Computed values

Compound & System & Theory & Remark & E$_b$(F) referenced to F interstitial 5.4 Å inside a-SiO$_2$, bound > 0, E$_F$ = E$_V$ of a-InGaZnO$_4$ [eV] & F dissociation energy to interstitial F 5.4 Å into a-SiO$_2$, E$_F$ at mid-gap of a-InGaZnO$_4$ [eV] & Binding energy of F relative to interstitial F at 5.4 Å into the amorphous SiO$_2$, positive for bound, E$_F$ at the a-InGaZnO$_4$ CBM [eV] \\
\hline
defect complex of an oxygen vacancy and an added fluorine atom near the a-SiO$_2$/a-InGaZnO$_4$ heterointerface (model 2) & 1.8 Å into the a-SiO$_2$ from interface 2 & HSE06 & one site in one model; not checked against measurements & 2.06 & 3.38 & 4.08 \\